First-principles data

| compound | symmetry | case | functional | remark | m_e* [m0] |
|---|---|---|---|---|---|
| In6Se5S | - | sheet | r2SCAN+D3(BJ) | - | 0.21 |
| HgZn5Se6 | No. 6 | (001) in-plane biaxial strain of +2%, no out-of-plane cell relaxation | LDA | - | 0.05 |
| ScInN2 | Cm | - | WC | - | 0.19 |
| Ge2CO2 | I-4m2 | - | revPBE | - | 0.28 |
| Li2TaAsO6 | R-3 | on the lattice of Li2TaNbO6 | PBEsol | - | 0.59 |
| GeSi2N4 | No. 6 | - | GFN1-xTB (tight binding) | - | 0.88 |
| Li2PbWO6 | No. 83 | using the Li2GeWO6 cell parameters | r2SCAN | - | 0.31 |
| Mo4S4SeTe3 | No. 6 | +0.5% biaxial strain parallel to (001) | r2SCAN+D3(BJ) | doubtful | 0.73 |